Relaxed structures from a DFT study of these cases:
- an N dangling bond (backed by three Ga) with added H near the interface of Si3N4 on the polar faces of GaN
- an N dangling bond (backed by three Ga) near the interface of Si3N4 on the polar faces of GaN

They can include metastable forms and reference structures, such as a clean host or a free molecule. Learned potentials proposed many of the starting structures, and made any amorphous part.

A periodic cell (Ga75H21N146Si50), relaxed in r2SCAN:
292
Lattice="11.4786 0 0 -0.4415 11.4701 0 -0.2932 -0.2245 23.9293" pbc="T T T"
N 10.166 1.239 0.483
N 0.035 6.619 0.543
N 7.479 10.402 0.626
N 9.18 4.397 0.698
N 1.692 0.432 0.838
N 6.996 1.975 0.802
N 3.834 2.714 0.844
N 0.768 3.566 0.842
N 6.13 4.973 0.776
N 2.159 8.845 0.825
N 10.557 9.628 0.779
N 4.27 11.082 0.776
N 3.068 5.776 0.87
N 8.325 7.331 0.937
N 5.263 8.056 0.881
Ga 6.588 0.232 1.311
Ga 8.737 2.502 1.254
Ga 10.145 7.831 1.346
Ga 9.228 10.96 1.29
Ga 0.412 1.681 1.371
Ga 5.691 3.159 1.413
Ga 10.947 4.868 1.422
Ga 1.782 7.018 1.367
Ga 7.04 8.666 1.429
Ga 0.848 10.183 1.393
Ga 3.369 0.911 1.476
Ga 2.582 4.088 1.473
Ga 7.845 5.555 1.468
Ga 4.759 6.234 1.457
Ga 3.906 9.319 1.484
N 6.552 0.169 3.303
N 0.363 1.737 3.342
N 8.8 2.504 3.268
N 10.968 4.83 3.342
N 10.115 7.847 3.307
N 9.215 10.93 3.263
N 3.478 0.947 3.413
N 5.653 3.253 3.37
N 2.571 4.002 3.413
N 7.874 5.546 3.386
N 4.819 6.307 3.405
N 1.694 7.085 3.352
N 7.007 8.634 3.363
N 3.911 9.355 3.395
N 0.821 10.124 3.361
Ga 7.014 1.971 3.918
Ga 1.686 0.447 3.997
Ga 10.091 1.232 3.977
Ga 3.903 2.735 4.034
Ga 0.803 3.508 4.003
Ga 9.211 4.266 3.985
Ga 6.109 5.017 4.029
Ga 3.023 5.805 3.995
Ga -0.052 6.599 4.018
Ga 8.344 7.348 3.978
Ga 5.25 8.088 4.025
Ga 2.124 8.857 4.019
Ga 10.532 9.645 3.964
Ga 7.456 10.422 3.975
Ga 4.367 11.152 4.018
N 10.094 1.22 5.943
N 7.006 1.977 5.902
N 9.216 4.275 5.934
N 8.338 7.351 5.928
N 10.529 9.65 5.924
N 7.455 10.412 5.93
N 1.69 0.456 5.963
N 3.903 2.743 5.98
N 0.81 3.51 5.956
N 6.117 5.028 5.965
N 3.021 5.806 5.953
N -0.066 6.583 5.962
N 5.236 8.098 5.964
N 2.133 8.875 5.965
N 4.352 11.159 5.969
Ga 6.563 0.205 6.586
Ga 3.454 0.961 6.613
Ga 0.379 1.731 6.622
Ga 8.759 2.489 6.572
Ga 5.679 3.236 6.586
Ga 2.578 4.023 6.605
Ga 10.979 4.789 6.593
Ga 7.886 5.56 6.554
Ga 4.788 6.303 6.592
Ga 1.712 7.087 6.596
Ga 10.098 7.88 6.588
Ga 7.006 8.628 6.566
Ga 3.903 9.372 6.595
Ga 0.809 10.149 6.617
Ga 9.214 10.911 6.599
N 6.549 0.196 8.548
N 8.757 2.499 8.528
N 5.669 3.238 8.538
N 10.992 4.794 8.543
N 7.881 5.572 8.493
N 4.789 6.294 8.54
N 1.716 7.092 8.536
N 10.107 7.908 8.54
N 6.997 8.632 8.51
N 3.894 9.36 8.537
N 3.448 0.967 8.569
N 0.388 1.731 8.594
N 2.578 4.021 8.561
N 0.816 10.15 8.588
N 9.213 10.912 8.56
Ga 9.203 4.304 9.124
Ga -0.056 6.606 9.138
Ga 8.334 7.359 9.118
Ga 5.235 8.087 9.136
Ga 10.084 1.23 9.191
Ga 6.993 1.98 9.185
Ga 3.899 2.752 9.214
Ga 0.832 3.517 9.243
Ga 6.129 5.021 9.151
Ga 3.014 5.805 9.199
Ga 2.136 8.863 9.219
Ga 7.443 10.4 9.184
Ga 4.32 11.143 9.172
Ga 1.707 0.445 9.278
Ga 10.544 9.682 9.279
N 9.195 4.346 11.049
N 8.342 7.384 11.033
N 10.061 1.248 11.132
N 6.139 4.991 11.105
N 3.004 5.809 11.146
N -0.062 6.642 11.058
N 5.245 8.053 11.072
N 4.278 11.098 11.108
N 6.991 1.965 11.154
N 3.894 2.762 11.169
N 0.825 3.533 11.24
N 2.145 8.838 11.178
N 7.427 10.399 11.152
N 1.716 0.433 11.26
N 10.552 9.748 11.313
Ga 6.475 0.16 11.718
Ga 8.772 2.57 11.697
Ga 10.957 4.875 11.655
Ga 7.869 5.63 11.716
Ga 4.797 6.259 11.707
Ga 10.088 7.904 11.735
Ga 6.996 8.593 11.704
Ga 5.666 3.223 11.774
Ga 1.673 7.057 11.82
Ga 3.932 9.288 11.751
Ga 3.488 0.968 11.861
Ga 0.349 1.716 11.851
Ga 2.602 4.058 11.925
Ga 9.124 11.005 11.867
Ga 0.927 10.11 12.009
H 3.75 1.118 13.441
H 0.207 1.523 13.388
N 8.941 2.957 13.55
N 6.101 -0.002 13.551
N 10.789 5.209 13.589
N 8.078 5.786 13.633
N 5.013 6.112 13.604
N 9.991 7.83 13.633
N 6.98 8.293 13.595
N 1.397 7.132 13.744
N 4.056 8.688 13.745
N 2.945 4.286 13.801
N 9.021 -0.005 13.935
N 5.574 3.139 13.866
H -0.019 4.544 14.006
N 1.561 9.819 13.961
H 6.546 3.389 14.086
Si 9.144 4.58 14.082
H 4.258 9.626 14.126
Si 8.395 7.431 14.157
Si 5.495 7.62 14.204
Si -0.225 6.847 14.273
Si 4.552 4.658 14.356
H 0.444 2.665 14.457
Si 2.381 8.341 14.485
H 9.321 10.969 14.483
Si 5.599 1.33 14.579
Si 6.956 11.17 14.627
Si 8.831 1.717 14.71
N 0.547 3.405 15.156
N 7.254 1.375 15.282
Si 2.169 3.916 15.271
Si 0.885 10.596 15.257
N 1.515 0.804 15.509
N 9.196 4.332 15.749
N 10.66 10.643 15.683
N 3.361 2.744 15.848
N 4.652 0.461 15.906
N 10.093 1.841 15.909
N 5.692 7.659 15.916
N 8.462 7.867 15.865
N 6.585 10.177 15.942
N -0.398 6.802 16.025
N 4.701 4.84 16.087
Si 10.608 3.466 16.176
N 2.805 8.05 16.173
Si -0.109 0.805 16.28
Si 3.016 1.18 16.277
H 9.034 5.122 16.359
N 1.941 5.263 16.407
Si 7.038 8.594 16.475
Si 9.792 7.594 16.913
Si 4.375 7.934 16.914
N 1.274 10.022 16.899
Si 5.269 10.869 16.931
Si 4.534 3.348 16.98
H 6.414 2.058 17.068
Si 3.441 5.402 17.205
Si 0.486 5.763 17.164
Si -0.376 10.198 17.308
N 4.239 9.584 17.549
N 11.061 4.22 17.616
Si 2.502 9.169 17.606
N 5.689 2.365 17.722
H 6.801 6.037 17.828
N 2.593 1.353 17.928
N -0.146 0.321 18.003
N 10.28 8.928 17.963
N 9.384 6.448 18.108
N 4.055 6.703 18.109
N 6.833 0.118 18.195
N 3.495 4.007 18.198
N 7.089 8.757 18.186
H 2.028 0.621 18.332
H 8.762 2.14 18.583
N 0.581 6.761 18.602
Si 7.905 5.997 18.797
Si 2.669 2.738 18.931
Si 7.312 10.346 18.962
N 9.632 2.214 19.107
Si 10.046 3.899 19.053
Si 5.914 1.287 19.16
N 8.343 4.43 19.336
N 2.091 8.856 19.34
Si 10.364 0.702 19.408
Si 10.543 6.531 19.401
N 8.95 10.702 19.52
Si 10.069 9.309 19.666
Si 4.268 6.278 19.834
Si 6.498 8.143 19.783
Si 1.593 7.271 19.945
N 4.98 -0.059 20.001
N 1.299 3.039 19.957
N 3.81 2.304 20.119
N 10.918 4.983 20.081
N 5.416 4.9 20.176
N 2.55 5.861 20.272
N 7.471 6.833 20.262
N 4.872 7.906 20.308
N 6.398 2.478 20.375
Si 7.11 4.045 20.444
N 9.851 7.788 20.359
N 6.588 9.75 20.383
N 2.129 0.325 20.499
Si 1.118 4.66 20.61
N -0.058 9.9 20.609
Si 1.685 10.068 20.578
Si 4.822 9.751 20.747
Si 3.755 0.751 20.791
Si 4.893 3.368 20.762
Si 1.118 1.614 21.041
N 10.985 0.968 21.12
H -0.407 10.731 21.109
H 8.668 -0.118 21.199
Si 8.647 7.315 21.504
H 0.139 8.227 21.526
N 0.684 7.366 21.563
N 3.096 9.872 21.682
N 8.586 0.058 22.203
N 7.358 4.301 22.185
N 0.776 4.825 22.323
N 4.512 3.632 22.422
N 9.549 5.986 22.365
N 4.054 0.945 22.473
N 1.672 2.301 22.535
N 10.126 3.016 22.55
N 8.065 8.549 22.467
N 5.427 10.023 22.507
Si 9.825 1.23 22.573
H 5.482 6.11 22.577
Si -0.172 6.224 22.649
Si 7.311 10.035 22.728
Si 8.967 4.372 22.85
H 5.248 9.105 22.921
Si 0.379 3.35 23.048
Si 5.786 4.713 22.955
Si 3.877 10.833 22.971
Si 3.413 2.419 23.054
H 1.907 8.611 23.731
H 10.232 9.388 23.687
H 8.003 7.271 23.847
H 4.921 7.676 23.803
